DFT results

Compound & Case & Method & Remark & Stable charge with the Fermi level at the VBM of amorphous Al2O3 [e] & Stable charge with the Fermi level at the CBM of amorphous Al2O3 [e] \\
\hline
Si on Al's site near the interface of amorphous Al2O3 on amorphous SiO2 & 1.7 Å into the amorphous Al2O3 from interface 2, at a site bonded to 4 O & r²SCAN & one site in one model; shallow levels aren't counted; includes a wider rearrangement of the stack & 1 & -1 \\